Simulation summary

When the (11-20) surface of Ba2MgAu (R3m, No. 160) (9.5 Å film) is calculated with SCAN+rVV10, the density of states within about 0.2 eV of the Fermi level is 0.861 states/eV per atom. We ran DFT-HSE06 on a neutral Se monovacancy (site 4 of 4) in TiSnPt2Se8 (C2/m, No. 12) (24-atom cell) and found that its density of states within about 0.4 eV of the Fermi level is 0.168 states/eV per atom. We ran DFT-HSE06 on K substituting for Sr in Sr6TiO8 (Fm-3m) (1 in 12) (remark: doubtful: the run may have ended in a false, metastable or unconverged electronic or spin state) and found that its computed widest gap near the Fermi level is 4.026 eV, its computed gap between filled and empty levels is 0.000 eV and its largest spin moment on one atom is 0.201 μB. When Th2NSbO (I-4m2, No. 119) is calculated with sX-LDA, the computed band gap is 0.70 eV. We ran DFT-PBEsol on TiSi2C3 (Imm2) and found that its lowest optical phonon at the zone centre (negative if imaginary) is 210.7 cm⁻¹. We ran DFT-r2SCAN on a Ti substitutional on Al in WAl12 (Im-3, No. 204) (2.08% Ti) and found that its density of states within about 0.4 eV of the Fermi level is 0.338 states/eV per atom. When a Ga substitutional on Ge in Mg4Ir2GeSi (P-6m2, No. 187) (1 in 4) is calculated with LDA+SOC (remark: doubtful: it includes the strain energy of another functional's geometry), the substitution energy is 0.16 eV. When the (11-20) surface of FeCo2 (P-3m1, No. 164) (7.9 Å film) is calculated with DFT (LDA), the net magnetic moment is 2.03 μB/atom.